rhombohedral ordered LiCd0.5Zn0.5F3 in R3, No. 146, -0.5% biaxial strain in the (11-20) plane by GGA-PBEsol => unit-cell edge length c 14.02 Å, D_calc 4.596 g/cm^3, mean NN distance 1.968 Å, smallest first-neighbour distance of lithium 1.917 Å, distance from Li to its farthest first-shell neighbor 2.185 Å, perpendicular strain ε⊥ along the (11-20) normal 0.376 %
Co2Ni2GeSi3 in Pm by WC => atomic volume 12 Å³ per atom
CSiO4 in Imm2, at 7.5 GPa by r²SCAN => atomic volume 11 Å³ per atom
ordered AlSe0.5S0.5, two-dimensional crystal, +2% biaxial strain in its plane by optB88-vdW => ionization energy 6.1 eV
epsilon-InSe, -2% biaxial strain in the (0001) plane by PET-OMAD-S+D3(BJ) (machine-learned potential) => strain energy per atom 5.749 meV per atom, average in-plane stress (tensile positive) -1.746 GPa
orthorhombic DyFeSn in Pnma, No. 62 by GGA-PBE => atomic volume 21 Å³ per atom
monoclinic Al5BP6 in Cm, No. 8 by LDA => hole conductivity effective mass (directional harmonic mean) 0.352 m₀
trigonal ordered GaP0.5As0.5 in P3m1, No. 156, on the lattice of In2PAs by PET-OMAD-S (machine-learned potential) => Voigt–Reuss–Hill shear modulus 30.14 GPa, Young's modulus E in the Hill approximation 63.22 GPa, stiffness matrix element C11 64.46 GPa, stiffness matrix element C12 4.68 GPa, stiffness matrix element C13 0.14 GPa, stiffness matrix element C33 71.41 GPa